Task: estimate the PW91 result for a (10-10)-oriented surface of wurtzite GaN (thickness t = 8.4 Å).
Answer: ionization potential 5.7 eV
In the lab, GaN (P63mc) shows an ionisation energy of 7.5 eV (p-type; sum of electron affinity and band gap).

Task: estimate the HSE06 result for a (010)-oriented surface of ordered Mg₀.₂₅Cd₀.₇₅O (Amm2) (thickness t = 12.9 Å).
Answer: ionization potential 6.3 eV

Task: estimate the LAK result for a (100)-oriented surface of In₃AsSb₂ (I-4m2) (thickness t = 6.8 Å).
Answer: ionization potential 4.8 eV

Task: estimate the PBEsol result for a (110)-oriented surface of BNbO₄ (I4₁/amd) (thickness t = 8.8 Å).
Answer: ionization potential 7.9 eV

Q: What does rev-vdW-DF2 give for a (10-10)-oriented surface of ScInS₃ (P6₃/mmc) (thickness t = 3.6 Å)?
A: The ionization potential is 6.4 eV.

Q: What does PBE+D3(BJ) give for a free-standing 2D crystal of Sb₂Se₂Te (R3m) (1-layer) (remark: doubtful)?
A: The ionization potential is 4.9 eV.

Q: What does PBEsol+D3(BJ) give for a free-standing 2D crystal of 14H-CdI₂ (P3m1) (2 monolayers)?
A: The ionization potential is 6.2 eV.

Task: estimate the PBEsol result for a sheet of Ga4Te2SeS.
Answer: ionization potential 5.5 eV

Task: estimate the PBE result for a (111)-oriented surface of K₂S (Fm-3m) (thickness t = 4.2 Å).
Answer: ionization potential 3.0 eV

Task: estimate the rev-vdW-DF2 result for a sheet of WMoTe4 (Pmma) (3 layers).
Answer: ionization potential 4.9 eV

Task: estimate the SCAN result for a (100)-oriented surface of low cristobalite (SiO₂) (thickness t = 5.0 Å).
Answer: ionization potential 9.0 eV
Experimentally, SiO2 (amorphous) has an ionisation energy of 9.4 eV.

Q: What does PBE+D3(BJ) give for a free-standing 2D crystal of γ-InSe (R3m) (2 monolayers)?
A: The ionization potential is 5.6 eV.